| Formula | Space group | Case | Theory | Nearest-neighbor Se-O distance (charge state +6) [Å] | Se dopant offset from the lattice site at q = +6 [Å] | Nearest-neighbor Se-O distance (charge state +5) [Å] | Se dopant offset from the lattice site at q = +5 [Å] | Nearest-neighbor Se-O distance (charge state +4) [Å] | Se dopant offset from the lattice site at q = +4 [Å] |
|---|---|---|---|---|---|---|---|---|---|
| alpha-Ga2O3 | R-3c | Se on O's site | DD-RSH-CAM | 1.67 | 1.26 | 1.68 | 1.39 | 1.73 | 1.38 |